Within r²SCAN+rVV10, a substrate-free ZrO2 film with a thickness of 8 cation layers, cut parallel to the (101) plane of the polar Pca21 crystal (polar c axis, OH⁻ groups added to the positive face and H⁺ ions to the negative face, 1 of each per 37 Å² surface cell) (remark: not checked against measurements; sensitive to the arrangement of H; the k-mesh can miss a band edge) is found to have an IE (positive polar face) of 6.18 eV, an ionisation energy at the polarisation's negative face of 6.13 eV, a depth of the conduction band minimum below the vacuum level of the positive polar face of 2.08 eV, an electron affinity (negative polarization face) of 2.02 eV and a computed energy band gap (counting any surface states) of 4.11 eV.
Within PBEsol on rescaled r²SCAN geometries, a free-standing [110] nanowire (d = 0.81 nm) of ZrN (zirconium(III) nitride) in Fm-3m, No. 225 (wire stoichiometry Zr7N7, 14 atoms in the 1D unit cell) (remark: this method missed its lab check on elements' work functions) is found to have a work function Φ of 3.49 eV.